| formula | space group | system | method | density of states within about 0.4 eV of the Fermi level [states/eV per atom] | spin polarisation near the Fermi level [%] | largest spin moment on one atom [μB] |
|---|---|---|---|---|---|---|
| MnFeSn | Pnma, #62 | under biaxial strain of -3.6% in the (001) plane, other dimensions fixed | DFT-r2SCAN | 0.551 | -28.00 | 3.081 |